Simulation summary

| Crystal | Symmetry | System | Functional | Remark | Result |
|---|---|---|---|---|---|
| hexagonal Zr6MnSi2 | #189 | Bi_{Si} center, doped with 16.7% bismuth | v2-sregTM | - | density of states within about 0.4 eV of the Fermi level 1.043 states/eV per atom |
| monoclinic Ga3Al2N2P3(010) slab | #8 | d_slab = 5.3 Å | r2SCAN+D4 | - | electron affinity 4.5 eV |
| tetragonal Mg5IrPt4 | #123 | Mg_{Pt}^× center (next to 8 Mg and 6 Pt), 40-atom supercell, elemental reference states | PET-MAD-S 1.6 (machine-learned potential) | - | formation energy 1.7 eV |
| monoclinic W2Co2NiRh | #5 | - | PBEsol | - | volume 13 Å³/atom |
| trigonal KCaBiI6 | #149 | - | r2SCAN | doubtful | hole mass (harmonic mean over directions) 2.253 m_e |
| monoclinic In4Se3S | #6 | - | LDA | doubtful: it includes the strain energy of another functional's geometry | formation energy -0.5 eV/atom |
| 2H-BaNiO3 | P63/mmc | W substituting for Ni, 1 in 6 | mTASK | - | net spin moment of the cell 2 μB; largest spin moment on one atom 0.835 μB |
| trigonal CdHg3Zn4S8 | #156 | V_{Hg}^× center (site 1 of 3), supercell size: 48 atoms | r2SCAN | - | mean outward shift of the defect site's first shell of neighbours -0.264 Å; largest shift of a host atom 0.271 Å |
| rhombohedral In2Ga3PSb4(11-20) slab | #160 | d_slab = 6.5 Å | PET-OMat-S (machine-learned potential) | - | surface energy 0.4 J/m2 |
| monoclinic MoBr2Cl2 | #12 | - | vdW-DF | - | theoretical band gap 0.0 eV |
| monoclinic La4AgAu3 | #6 | - | SevenNet-l3i5 (machine-learned potential) | - | volume 28 Å³/atom |
| tetragonal Ni3GeS4 | #121 | Cr_{Ni} center (site 1 of 2), 1 of 12 replaced | PBEsol+DMFT | - | largest lasting moment of a d shell in the paramagnet 3.440 μB; largest instantaneous moment of a d shell 3.694 μB |
| MgB4 | Pnma | - | evGW0@r2SCAN | - | theoretical widest gap near the Fermi level 0.728 eV; theoretical gap between filled and empty levels 0.728 eV |
| MnHfF6 | Fm-3m | Ta substituting for Hf, 1 in 4 | r2SCAN | - | lattice constant a 8.198 Å; mean distance from the doped site to its 6 nearest neighbours 1.986 Å; change in volume per atom -0.422 % |
| MoRu2Ni | - | (100) film, about 8 Å thick ({11-20} on the underlying hexagonal axes) | PBEsol | - | work function 4.5 eV |
| MoNiB2 | P21/m | (010) surface, 4.5 Å film | r2SCAN | - | work function 4.9 eV |